Calculated properties

We ran HSE12s+SOC on RuCu5 (R32) and found that its density of states within about 0.2 eV of the Fermi level is 0.292 states/eV per atom. When tetragonal CaMg₂Pd₂ (I4/mmm) is calculated with N12, the volume is 20.6 Å³ per atom. When tetragonal BePd₂ (I4/mmm) is calculated with GGA-PBEsol, the density of states within about 0.2 eV of the Fermi level is 0.330 states/eV per atom, the mean Fermi velocity is 7.957 10⁵ m/s, the Drude plasma energy (mean over directions) is 7.036 eV, the Drude plasma energy (in the basal plane) is 7.347 eV, the Drude plasma energy (along c) is 6.369 eV and the resistivity times mean free path, ρλ (mean over directions) is 8.599 10⁻¹⁶ Ω m². When InGeBiS (P3m1) is calculated with r2SCAN+D3(BJ), the volume is 28.9 Å³ per atom.